First-principles data

BrCoLaNb₂O₇ [#123] (-1.5% biaxial strain in the (001) plane) was studied in PET-OMat-S (machine-learned potential), where its elastic strain energy equals 4.145 meV atom⁻¹ and its direction-averaged in-plane stress σip (positive for tension) equals -2.841 GPa.